With r2SCAN, we obtain for Bi-doped Si (Fd-3m, 3.12 at.% substitutional Bi, 1.5×10²¹ cm⁻³) (regularly spaced neutral dopants, constrained to the pristine r2SCAN cell, no SO coupling) (remark: not checked against measurements) a ΔE_VBM (doped minus undoped, host cores aligned) of -0.048 eV, a spectral weight retained by the valence band edge of 96 %, a Bi character at the top of the valence band of 6.7 %, a CBM energy of the doped crystal relative to the pristine CBM, after alignment at the host cores of -0.160 eV, a spectral weight retained by the conduction band edge of 85 % and a Bi character at the bottom of the conduction band of 10 %.

With LAK on r²SCAN geometries, we obtain for Pb-doped Si (Fd-3m, 3.12 at.% substitutional Pb, 1.5×10²¹ cm⁻³) (regularly spaced neutral dopants, constrained to the pristine r2SCAN cell, no SO coupling) (remark: not checked against measurements) a ΔE_VBM (doped minus undoped, host cores aligned) of 0.138 eV, a spectral weight retained by the valence band edge of 90 %, a Pb character at the top of the valence band of 9.6 %, a CBM energy of the doped crystal relative to the pristine CBM, after alignment at the host cores of -0.013 eV, a spectral weight retained by the conduction band edge of 95 % and a Pb character at the bottom of the conduction band of 5.9 %.

Calculations on Ge (Fd-3m) with Sn on 3.12% of the Ge sites (1.4×10²¹ cm⁻³) (periodic array of neutral dopants, at the undoped r2SCAN lattice, no spin-orbit coupling, conduction band edge taken at L) with LAK on r²SCAN geometries (remark: not checked against measurements) yield a ΔE_VBM (doped minus undoped, host cores aligned) of 0.042 eV, a spectral weight retained by the valence band edge of 98 %, a Sn character at the top of the valence band of 4.9 %, a CBM energy of the doped crystal relative to the pristine CBM, after alignment at the host cores of 0.035 eV, a spectral weight retained by the conduction band edge of 96 % and a Sn character at the bottom of the conduction band of 2.2 %.

With LAK on r²SCAN geometries, we obtain for rhombohedral (R3m) InGaZnO4 in which 6.25% of the Zn is replaced by Ca ([Ca] = 7.7×10²⁰ cm⁻³) (crystal with separate Ga and Zn layers, neutral dopants in a periodic supercell, undoped r2SCAN lattice parameters, without SOC) (remark: not checked against measurements) a ΔE_VBM (doped minus undoped, host cores aligned) of -0.040 eV, a spectral weight retained by the valence band edge of 93 %, a Ca character at the top of the valence band of 0.3 %, a CBM energy of the doped crystal relative to the pristine CBM, after alignment at the host cores of 0.043 eV, a spectral weight retained by the conduction band edge of 98 % and a Ca character at the bottom of the conduction band of 0.2 %.

With r2SCAN, we obtain for InAs (F-43m) with Te on 1.56% of the As sites (2.8×10²⁰ cm⁻³) (periodic array of neutral dopants, at the undoped r2SCAN+rVV10 lattice, no spin-orbit coupling) (remark: not checked against measurements) a ΔE_VBM (doped minus undoped, host cores aligned) of -0.025 eV, a spectral weight retained by the valence band edge of 99 %, a Te character at the top of the valence band of 1.0 %, a CBM energy of the doped crystal relative to the pristine CBM, after alignment at the host cores of -0.011 eV, a spectral weight retained by the conduction band edge of 100 % and a Te character at the bottom of the conduction band of 0.4 %.

Calculations on 3C-SiC (space group F-43m) doped with 1.5×10²¹ cm⁻³ Al occupying 3.12% of the Si sites (regularly spaced neutral dopants, constrained to the pristine r2SCAN cell, no SO coupling) with LAK on r²SCAN geometries (remark: not checked against measurements) yield a ΔE_VBM (doped minus undoped, host cores aligned) of 0.096 eV, a spectral weight retained by the valence band edge of 94 %, an Al character at the top of the valence band of 2.2 %, a CBM energy of the doped crystal relative to the pristine CBM, after alignment at the host cores of 0.075 eV, a spectral weight retained by the conduction band edge of 99 % and an Al character at the bottom of the conduction band of 1.6 %.

Calculations on crystalline GaAs (F-43m) containing 6.25 O_As impurities per hundred As sites (1.4×10²¹ cm⁻³) (regularly spaced neutral dopants, constrained to the pristine r2SCAN cell, no SO coupling) with HSE06 on r²SCAN geometries (remark: not checked against measurements; its carriers are neither clearly free nor bound) yield a ΔE_VBM (doped minus undoped, host cores aligned) of -0.154 eV, a spectral weight retained by the valence band edge of 85 % and an O character at the top of the valence band of 1.9 %.

Calculations on Sn-substituted InGaZnO4 (R3m, 25% of the Zn sublattice, 3.1×10²¹ cm⁻³) (crystal with separate Ga and Zn layers, neutral dopants in a periodic supercell, undoped r2SCAN lattice parameters, without SOC) with LAK on r²SCAN geometries (remark: not checked against measurements) yield a ΔE_VBM (doped minus undoped, host cores aligned) of -0.404 eV, a spectral weight retained by the valence band edge of 71 % and a Sn character at the top of the valence band of 0.5 %.

With r2SCAN, we obtain for ZnO:I (P63mc, [I] = 2.6×10²¹ cm⁻³, 6.25% of O sites) (regularly spaced neutral dopants, constrained to the pristine r2SCAN cell, no SO coupling) (remark: not checked against measurements) a ΔE_VBM (doped minus undoped, host cores aligned) of 0.111 eV, a spectral weight retained by the valence band edge of 65 %, an I character at the top of the valence band of 16 %, a CBM energy of the doped crystal relative to the pristine CBM, after alignment at the host cores of -0.026 eV, a spectral weight retained by the conduction band edge of 85 % and an I character at the bottom of the conduction band of 1.8 %.

With r2SCAN, we obtain for ZnO:Sn (P63mc, [Sn] = 2.6×10²¹ cm⁻³, 6.25% of Zn sites) (regularly spaced neutral dopants, constrained to the pristine r2SCAN cell, no SO coupling) (remark: not checked against measurements) a ΔE_VBM (doped minus undoped, host cores aligned) of 0.067 eV, a spectral weight retained by the valence band edge of 75 % and a Sn character at the top of the valence band of 0.0 %.

With HSE06 on r²SCAN geometries, we obtain for 3C-SiC (space group F-43m) doped with 3.0×10²¹ cm⁻³ B occupying 6.25% of the C sites (regularly spaced neutral dopants, constrained to the pristine r2SCAN cell, no SO coupling) (remark: not checked against measurements) a ΔE_VBM (doped minus undoped, host cores aligned) of 0.582 eV, a spectral weight retained by the valence band edge of 73 %, a B character at the top of the valence band of 17 %, a CBM energy of the doped crystal relative to the pristine CBM, after alignment at the host cores of 0.146 eV, a spectral weight retained by the conduction band edge of 99 % and a B character at the bottom of the conduction band of 2.1 %.

Calculations on monoclinic β-Ga2O3 (C2/m) with 1.67% of the Ga atoms replaced by Ta (6.3×10²⁰ cm⁻³) (charge-neutral periodic doping, site bonded to 6 oxygen atoms, cell fixed to the undoped r2SCAN lattice, no spin-orbit interaction) with LAK on r²SCAN geometries (remark: not checked against measurements) yield a ΔE_VBM (doped minus undoped, host cores aligned) of -0.032 eV, a spectral weight retained by the valence band edge of 97 %, a Ta character at the top of the valence band of 0.0 %, an exchange splitting of the valence band maximum (minority minus majority spin) of 0.000 eV, a CBM energy of the doped crystal relative to the pristine CBM, after alignment at the host cores of -0.032 eV and a spectral weight retained by the conduction band edge of 52 %.

Calculations on InAs (F-43m) with B on 6.25% of the In sites (1.1×10²¹ cm⁻³) (periodic array of neutral dopants, at the undoped r2SCAN+rVV10 lattice, no spin-orbit coupling) with r2SCAN (remark: not checked against measurements; the doped cell's gap is inverted; the doped cell is a semimetal) yield a ΔE_VBM (doped minus undoped, host cores aligned) of -0.011 eV, a spectral weight retained by the valence band edge of 91 %, a B character at the top of the valence band of 0.6 %, a CBM energy of the doped crystal relative to the pristine CBM, after alignment at the host cores of -0.200 eV, a spectral weight retained by the conduction band edge of 94 % and a B character at the bottom of the conduction band of 3.6 %.

Calculations on Si3Ge (P-4m2) with Bi on 12.5% of the Ge sites (1.5×10²¹ cm⁻³) (ordered alloy, periodic array of neutral dopants, at the undoped r2SCAN lattice, no spin-orbit coupling) with LAK on r²SCAN geometries (remark: not checked against measurements) yield a ΔE_VBM (doped minus undoped, host cores aligned) of -0.038 eV, a spectral weight retained by the valence band edge of 98 %, a Bi character at the top of the valence band of 6.1 %, a CBM energy of the doped crystal relative to the pristine CBM, after alignment at the host cores of -0.401 eV, a spectral weight retained by the conduction band edge of 80 % and a Bi character at the bottom of the conduction band of 13 %.

Calculations on 3C-SiC (space group F-43m) doped with 3.0×10²¹ cm⁻³ Al occupying 6.25% of the Si sites (regularly spaced neutral dopants, constrained to the pristine r2SCAN cell, no SO coupling) with HSE06 on r²SCAN geometries (remark: not checked against measurements) yield a ΔE_VBM (doped minus undoped, host cores aligned) of 0.236 eV, a spectral weight retained by the valence band edge of 92 %, an Al character at the top of the valence band of 3.2 %, a CBM energy of the doped crystal relative to the pristine CBM, after alignment at the host cores of 0.139 eV, a spectral weight retained by the conduction band edge of 99 % and an Al character at the bottom of the conduction band of 3.3 %.

With LAK on r²SCAN geometries, we obtain for Al-doped Si (Fd-3m, 3.12 at.% substitutional Al, 1.5×10²¹ cm⁻³) (regularly spaced neutral dopants, constrained to the pristine r2SCAN cell, no SO coupling) (remark: not checked against measurements) a ΔE_VBM (doped minus undoped, host cores aligned) of 0.213 eV, a spectral weight retained by the valence band edge of 92 %, an Al character at the top of the valence band of 5.4 %, a CBM energy of the doped crystal relative to the pristine CBM, after alignment at the host cores of 0.106 eV, a spectral weight retained by the conduction band edge of 98 % and an Al character at the bottom of the conduction band of 2.0 %.